Calculated properties

Crystal, System, Functional, Remark, Result
amorphous In-Ga mixed oxide with a molar In-to-Ga ratio of 3:1, "In atom (bonded to 5 O and 1 H; to 6 O without the defect; 2.30 Å from the defect) at an O vacancy holding one H (charge -1; as H on metal; the missing O was bonded to 2 In and 2 Ga; nearest metals Ga at 1.8 Å, In at 2.3 Å, In at 2.6 Å, Ga at 3.4 Å and Ga at 3.5 Å)", HSE06 on r2SCAN geometries, "such values missed their lab check, which had only other elements; a learned potential made the glass; the structure isn't a minimum in HSE06; it may ionize in a larger cell; metals trap two of the electrons, and in HSE06 such forms are almost never as stable as charge +1; includes a lasting rearrangement of the glass", nuclear quadrupole interaction constant C_Q(¹¹⁵In) -228 MHz
"In-Ga-Zn oxide (amorphous, 5:1:6 metal atomic ratio)", "Zn atom (bonded to 3 O; to 4 O without the defect; 2.69 Å from the defect) at an O vacancy (charge 0; the missing O was bonded to 2 In and 2 Zn; nearest metals In at 1.7 Å, Zn at 1.7 Å, In at 2.4 Å, Zn at 2.7 Å and Zn at 3.1 Å)", HSE06 on r2SCAN geometries, such values missed their lab check; a learned potential made the glass, ⁶⁷Zn quadrupolar coupling constant C_Q 46.8 MHz
fluorine transfer to the surface (WOF4* → WOF3* + F*) on tetragonal WSi2(112) with Si termination and an initial Si adatom density of 14.5 nm⁻², 1.24 nm² cell, harmonic transition-state theory on optB88-vdW//rev-vdW-DF2, "the same calculation in rev-vdW-DF2 missed its lab check on clean surfaces' barriers; an adsorbed state may be short-lived; the search may have missed a lower arrangement of the layer; may be too fast, as any rise to the separated fragments isn't counted", log10 of the forward rate coefficient in s⁻¹ at 200 °C 8.9; log10 of the forward rate coefficient in s⁻¹ at 300 °C 9.5; log10 of the forward rate coefficient in s⁻¹ at 400 °C 10.0
"F/NH-terminated β-Si3N4(0001) (6.0 F/nm², 6.0 NH/nm²)", "ligand transfer F* + Hacac → acac* + HF, which hands acac to a top Si atom (originally bonded to 3 N and 1 F), 1.50 nm² cell", RPBE//r2SCAN+rVV10, not checked against measurements, "pre-reaction adsorption energy, negative for a bound state 0.19 eV; reaction energy ΔE = E(separated products) − E(separated reactants) 1.38 eV; energy of reaction from the isolated reactants to the adsorbed products, without desorption 1.42 eV; ΔE_des of the gaseous product -0.04 eV"
HfBr4 adsorbed on Hf/N-terminated HfN(100), -, detailed balance with unit sticking on r2SCAN+rVV10//rev-vdW-DF2, the same calculation in rev-vdW-DF2 missed its lab check on binding energies, "desorption rate constant at 200 °C, log10(k/s⁻¹) -35.9; desorption rate constant at 300 °C, log10(k/s⁻¹) -26.5; desorption rate constant at 400 °C, log10(k/s⁻¹) -19.9"
a free-standing (100) film of 4 cation layers cut from polar orthorhombic (Pca21) Hf0.5Zr0.5O2, "polar axis c, Hf and Zr in alternate planes, with 2 H2O taken up on each face per 26 Å² cell", r2SCAN+rVV10, not checked against measurements, average bond length of 2-fold coordinated O at the positive polar surface 2.01 Å; mean Bader charge of 2-coordinate oxygen at the positively polarised face -1.27 e
perovskite SrZrO3 with 1 Bi and 1 K co-substituted on the Sr site in 8 formula units, "lowest arrangement found, stress-free, space group P1", r2SCAN+rVV10, not checked against measurements; functionals give different space groups, theoretical bandgap 4.1 eV
"In-Ga-Zn oxide (amorphous, 3:2:1 metal atomic ratio)", "O atom (bonded to 2 In and 1 Ga; to 2 In and 2 Ga without the defect; 2.76 Å from the defect) at an O vacancy (charge 0; the missing O was bonded to 1 In, 1 Ga and 1 Zn; nearest metals Zn at 1.6 Å, Ga at 1.6 Å, In at 2.2 Å, Ga at 3.2 Å and Ga at 3.7 Å)", HSE06 on r2SCAN geometries, such values missed their lab check; a learned potential made the glass, C_Q(¹⁷O) -3.50 MHz
clean Pd(111), "O atom (in C5MoO5; bonded to C; O-C 1.16 Å; one of 3 alike) of reacted Mo(CO)6 (split into C5MoO5 (on Pd) and CO (on Pd)), coverage 0.95 per nm²", r2SCAN ΔSCF on r2SCAN+rVV10 geometries, not checked against measurements; other products may be lower, "O 1s XPS chemical shift (work function of the adsorbate-free surface added) from O bound to C in gas-phase molybdenum hexacarbonyl -3.23 eV; initial-state part of the O 1s shift (relative to O bonded to C in gaseous hexacarbonylmolybdenum, after adding the adsorbate-free surface's work function) -0.61 eV; final-state (screening) part of the O 1s shift (relative to O bonded to C in gaseous hexacarbonylmolybdenum, after adding the adsorbate-free surface's work function) -2.62 eV"
monoclinic HfO2, "C–Sc complex (C(O)–Sc(Hf)), in its lowest form at each charge", r²SCAN, the spin is unsure; the supercell may bias an open shell's anisotropy; not checked against measurements, "algebraically smallest eigenvalue of Pij, the elastic dipole tensor, in the +1 charge state with EF at the valence-band edge (positive if the crystal expands) -3.7 eV; intermediate principal value of the elastic dipole tensor (positive = expansive) for charge state +1, Fermi level at the VBM -0.6 eV; most positive principal value of the elastic dipole tensor for charge state +1, Fermi level pinned at the VBM (positive for an expansive defect) 3.1 eV"
bond-breaking step that turns adsorbed NH3 into adsorbed NH2 plus hydrogen adatom on Al/Ru-terminated RuAl(110), -, rev-vdW-DF2, not checked against measurements, reaction energy with each species adsorbed separately -0.22 eV
amorphous In-Ga mixed oxide with a molar In-to-Ga ratio of 2:1, "O atom (bonded to 3 In and 1 Ga; 3.33 Å from the defect) at interstitial H (charge +1; as a hydroxyl; nearest metals Ga at 2.5 Å, In at 2.7 Å, In at 2.8 Å, Ga at 3.1 Å and In at 3.1 Å)", r²SCAN, "not checked against measurements; a learned potential made the glass; includes a lasting rearrangement of the glass; without the cell's charged background, about 0.2 eV higher per unit of positive charge; with the core hole its sign may differ", "initial-state oxygen 1s core-electron binding energy minus its mean value in the film without defects 0.21 eV; ΔEB(O 1s, initial state) with respect to the same site in the defect-free cell -0.16 eV"
AlN, "Hf–O complex (Hf(Al)–O(N)), charge -2, atom: O with 3 Al at 1.78 to 1.99 Å, 1 Hf at 2.09 Å and 1 N at 2.31 Å, part of the defect", PBEsol ΔSCF on r2SCAN geometries, such values missed their lab check, O 1s XPS chemical shift vs. O on the N site (q = +1) -4.01 eV
reaction Al(iPr-amd)Cl* → Al(iPr-amd)* + Cl* on Al-terminated NiAl(100), "iPr-amd: N,N'-diisopropylacetamidinate", rev-vdW-DF2, -, "TS Al···Cl distance (bond cleavage) 2.40 Å; magnitude of the imaginary vibrational wavenumber at the saddle point, slab kept rigid 79 cm⁻¹; ZPVE correction to the forward barrier height -0.01 eV"
BH2 adsorbed on Rh(111) precovered with 2.5 Me-amd per nm², "1.57 nm² cell, Me-amd: N,N'-dimethylacetamidinate", RPBE//rev-vdW-DF2, the same calculation in rev-vdW-DF2 missed its lab check on clean surfaces, "E_f (vs. BH3(g), H2(g)) -1.71 eV"
GaAs(110) (clean surface), "surface Ga atom (bonded to 3 As, and to F of the adsorbate; 2.4 Å below the adsorbate-free surface's top heavy atom) beside reacted ClF3 (split into Cl (on As), F (on As) and 2 × F (on Ga)), coverage 0.74 per nm²", PBEsol ΔSCF on r2SCAN+rVV10 geometries, "its lab check passed, but had no case like this; other products may be lower", Ga 2p3/2 BE shift from the substrate signal 0.43 eV